Simulation summary

compound, symmetry, system, method, remark, result
Zr2TaNbGe2, "Immm, no. 71", "biaxial ε_∥ = +1.2%, (001) plane", r²SCAN, "doubtful: the average over energy may be far from the value at the Fermi level itself, and can even change the other way", density of states within about 0.2 eV of the Fermi level 0.461 states/eV per atom
CoV, "Pm-3m, no. 221", uniaxially strained by -0.5% along [110], LAK, -, "density of states within about 0.2 eV of the Fermi level 0.349 states/eV per atom; mean Fermi velocity 2.659 10⁵ m/s; spin polarisation near the Fermi level 75.52 %; largest spin moment on one atom 1.771 μB; energy relative to the unstrained cell 0.291 meV/atom; uniaxial stress, positive in tension -1.355 GPa"
Pt3Se4Te2, Cm, at 3 GPa, LDA, -, density of states within about 0.2 eV of the Fermi level 0.338 states/eV per atom
CoPd2Ni6, "C2/m, no. 12", -, r²SCAN, -, density of states within about 0.2 eV of the Fermi level 1.007 states/eV per atom; spin polarisation near the Fermi level -75.51 %; largest spin moment on one atom 2.089 μB
AlAuB4, "P6/mmm, no. 191", at a pressure of 6 GPa, HSE, -, density of states within about 0.2 eV of the Fermi level 0.092 states/eV per atom
La3Se4, "R-3m, no. 166", -, rVV10, -, density of states within about 0.2 eV of the Fermi level 0.365 states/eV per atom; shear modulus (Hill average) 12.83 GPa; Young's modulus (Hill average) 34.29 GPa; elastic constant C11 72.59 GPa; elastic constant C12 26.38 GPa; elastic constant C13 22.25 GPa
V2Mn, "I4/mmm, no. 139", -, OFR2, -, density of states within about 0.2 eV of the Fermi level 0.480 states/eV per atom; mean Fermi velocity 5.007 10⁵ m/s
Ag2In5, "C2/m, no. 12", at the lattice parameters of Cu2In5, HSE, -, density of states within about 0.2 eV of the Fermi level 0.332 states/eV per atom
Pd5SnTe2, I4/mmm, +2% biaxial strain in the (001) plane, rev-vdW-DF2, -, "density of states within about 0.2 eV of the Fermi level 0.465 states/eV per atom; energy relative to the unstrained cell 5.524 meV/atom; mean in-plane stress, positive in tension 1.889 GPa"
TiNi2Ga, P4/mmm, -1.6% biaxial strain in the (001) plane, HSE, -, density of states within about 0.2 eV of the Fermi level 0.533 states/eV per atom; mean Fermi velocity 4.021 10⁵ m/s
W3Pt, Pm-3n, -, GGA-PBEsol, -, density of states within about 0.2 eV of the Fermi level 0.897 states/eV per atom; shear modulus (Hill average) 112.4 GPa; Young's modulus (Hill average) 302.2 GPa; elastic constant C11 622.4 GPa; elastic constant C12 174.4 GPa; elastic constant C44 68.07 GPa
TaW4Cr4, "I4/mmm, no. 139", "biaxial ε_∥ = +1%, (001) plane", GGA-PBEsol, -, "density of states within about 0.2 eV of the Fermi level 0.558 states/eV per atom; energy relative to the unstrained cell 4.377 meV/atom; mean in-plane stress, positive in tension 5.009 GPa"
MgIr2Ga2, P4/mbm, at 6 GPa, HSE, -, density of states within about 0.2 eV of the Fermi level 0.190 states/eV per atom
CaCuO2, "P21/m, no. 11", at a pressure of 4 GPa, GGA-PBEsol, -, density of states within about 0.2 eV of the Fermi level 0.247 states/eV per atom
CoNi2CuSn4, P3m1, +3.38% shear strain between [0001] and [11-20], LDA, -, density of states within about 0.2 eV of the Fermi level 0.573 states/eV per atom; energy relative to the unstrained cell 5.294 meV/atom; shear stress 3.050 GPa
Ir2Cu, P2/m, on the lattice of Co2Cu, GGA-PBEsol, -, density of states within about 0.2 eV of the Fermi level 0.846 states/eV per atom
Nb3Pd, "Pm-3n, no. 223", -, LDA, -, density of states within about 0.2 eV of the Fermi level 1.207 states/eV per atom
MnFe2, "Cmcm, no. 63", -, MS-PBEl, -, density of states within about 0.2 eV of the Fermi level 1.137 states/eV per atom
Ca2Zn5Al2, "P4/mmm, no. 123", -, optB88-vdW, doubtful, density of states within about 0.2 eV of the Fermi level 0.446 states/eV per atom
FeRuPt4Ni4, "P4mm, no. 99", "biaxial ε_∥ = +1.5%, (110) plane", mBEEF, -, density of states within about 0.2 eV of the Fermi level 0.912 states/eV per atom; spin polarisation near the Fermi level -43.24 %; largest spin moment on one atom 3.127 μB
MoPd4Ag, "Pmmm, no. 47", "biaxial ε_∥ = +2.4%, (010) plane", WC, -, density of states within about 0.2 eV of the Fermi level 0.598 states/eV per atom
Zr3NO, "R-3, no. 148", -, HSE, -, density of states within about 0.2 eV of the Fermi level 0.346 states/eV per atom
A15 trichromium silicide, -, "biaxial ε_∥ = +2%, (001) plane", r²SCAN, -, "density of states within about 0.2 eV of the Fermi level 0.672 states/eV per atom; mean in-plane stress, positive in tension 10.61 GPa"
Fe2Co3Pt2Ni, Pmm2, -, r²SCAN-L, -, density of states within about 0.2 eV of the Fermi level 0.751 states/eV per atom; spin polarisation near the Fermi level -63.98 %; largest spin moment on one atom 2.849 μB